DFT results

Task: estimate the r²SCANh result for rhombohedral Cu24Ta8TeSe31 in R3m.
Answer: net magnetic moment 0.00 μB/atom

Task: estimate the DFT (r2SCAN) result for an interstitial hydrogen atom in orthorhombic BaPtGe2 in Cmcm.
Answer: binding energy of one added H atom 0.11 eV, volume that one added H atom takes up 2.0 Å³ and change of the cell's net moment with one H atom added 0.00 μB

Q: What does DFT (r2SCAN) give for a (001)-oriented orthorhombic Ta3Al surface in Cmcm (remark: on (001), with the saddle 0.49 eV below the gas)?
A: The barrier to splitting gaseous H2O in r2SCAN is 0.00 eV.

Q: What does r²SCAN+rVV10 give for Ag2BeSnTe4 in I-42m?
A: The elongation of the equilibrium shape is 1.06, the flatness of the equilibrium shape is 1, the mean surface energy of the equilibrium shape is 0.42 J/m², the formation energy of a 5 nm particle is -0.080 eV per atom and the sphericity of the equilibrium shape is 0.97.

Task: estimate the hybrid DFT (HSE06) result for triclinic BaSm5Al3Si9ON20 in P1 (remark: 4f levels left out).
Answer: calculated band gap 4.02 eV

Q: What does the study of adsorption in BEEF-vdW (on RPBE's structures) give for a (112)-oriented tetragonal ZrCuGe2 surface in P4/nmm?
A: The spread of the adsorption energy of OH over BEEF-vdW's ensemble is 0.19 eV, the spread of the adsorption energy of Cl over BEEF-vdW's ensemble is 0.15 eV and the spread of the adsorption energy of Cl less that of OH over BEEF-vdW's ensemble is 0.07 eV.

Q: What does DFT (r2SCAN) give for tetragonal CdBe4Te5 in I-4?
A: The shear modulus is 34 GPa and the Young's modulus is 84 GPa.

Task: estimate the DFT (r2SCAN) result for Pd4InSb in Pnma.
Answer: density 10.66 g/cm³, energy above competing phases 31 meV/atom, cohesive energy 4.04 eV/atom and states at Fermi level 0.25 per eV per atom

Task: estimate the r²SCAN+rVV10 result for tetragonal Hg3ZnS4 in I-42m.
Answer: net magnetic moment 0.00 μB/atom

Q: What does DFT (r2SCAN) give for monoclinic Ti5N2 in C2/c?
A: The formation energy is -1.22 eV/atom.

Task: estimate the DFT (r2SCAN) result for interstitial S in Hf4TiN5 in R-3m (remark: with the framework broken).
Answer: binding energy of one added S atom -4.79 eV

Task: estimate the DFT (r2SCAN) result for rhombohedral YTaN2 in R-3m.
Answer: volume 12.2 Å³/atom

Task: estimate the DFT (r2SCAN) result for Li5Sr2Pd5 in Pmmm.
Answer: net magnetic moment 0.00 μB/atom

Q: What does r²SCAN+rVV10 give for TaS in P63/mmc?
A: The bulk modulus is 215 GPa.

Q: What does DFT (r2SCAN) give for tetragonal Ba3Nb2O7 in I4/mmm?
A: The formation energy is -3.07 eV/atom.

Task: estimate the hybrid DFT (HSE06) result for monoclinic Pb(SCN)2 in C2/c.
Answer: calculated least direct gap 3.52 eV and calculated band gap with spin-orbit coupling 2.96 eV

Task: estimate the DFT (r2SCAN) result for tetragonal VBe8Sn3Si4P16 in I-4.
Answer: density 3.13 g/cm³, energy above competing phases 75 meV/atom and cohesive energy 4.02 eV/atom

Q: What does r²SCAN+rVV10 give for tetragonal RuCdIn2 in P42/mnm?
A: The shear modulus is 37 GPa and the Young's modulus is 99 GPa.

Q: What does r²SCAN+rVV10 give for a neutral sulfur vacancy defect in bismuthinite (Bi2S3) in Pnma?
A: The change of the net moment by a vacancy is 0.00 μB.

Q: What does DFT (r2SCAN) give for a (12-1)-oriented monoclinic BaTi5O11 surface in P21/c?
A: The surface energy is 0.96 J/m2.

Q: What does DFT (r2SCAN) give for hexagonal MnN in P63/mmc?
A: The density is 5.33 g/cm³, the energy above competing phases is 11 meV/atom, the cohesive energy is 4.59 eV/atom and the states at Fermi level is 0.26 per eV per atom.

Task: estimate the DFT (r2SCAN) result for orthorhombic Sr2Pt2Cu in Immm.
Answer: shear modulus 33 GPa and Young's modulus 87 GPa

Task: estimate the revTPSS result for cubic Nb6IrGa in Pm-3.
Answer: volume 16.8 Å³/atom

Task: estimate the DFT (r2SCAN) result for monoclinic Gd4Mg3Rh2 in P2/m.
Answer: density 6.64 g/cm³, energy above competing phases 15 meV/atom, cohesive energy 4.00 eV/atom and states at Fermi level 0.59 per eV per atom

Task: estimate the DFT (r2SCAN) result for monoclinic Fe3Ni3B2 in P21.
Answer: largest atomic moment 2.59 μB, magnetisation 1.26 T, size of the spin polarisation at Fermi level 38 % and lead of parallel spins over the best other order 44 meV per magnetic atom

Q: What does r²SCAN+rVV10 give for the (001) surface of Sr3SiCl2 in Immm?
A: The surface energy is 0.32 J/m2.

Q: What does GW (G₀W₀@r²SCAN) give for 10H-ZnS in P63mc (start: r²SCAN)?
A: The calculated band gap is 3.68 eV.
Experiment gives ZnS (phase not stated) a band gap of 3.6 eV (bulk).

Task: estimate the DFT (r2SCAN) result for cubic Co3SnB in Pm-3m.
Answer: shear modulus 97 GPa and Young's modulus 248 GPa

Q: What does DFT (r2SCAN) give for tetragonal Sr4CaAu2O8 in I4/mmm?
A: The net magnetic moment is 0.00 μB/atom.

Q: What does hybrid DFT (HSE06) give for trigonal Tm2O2(CN2) in P-3m1 (remark: 4f levels left out)?
A: The calculated least direct gap is 5.27 eV and the calculated band gap with spin-orbit coupling is 5.24 eV.

Q: What does the study of doping limits (r²SCAN, against HSE06's band edges) give for La3BiO6 in R-3?
A: The n-type doping limit below the conduction-band bottom is 2.28 eV and the p-type doping limit above the valence-band top is 0.67 eV.

Task: estimate the r²SCAN+rVV10 result for spinel MgSc2Se4 in Fd-3m.
Answer: formation energy -1.83 eV/atom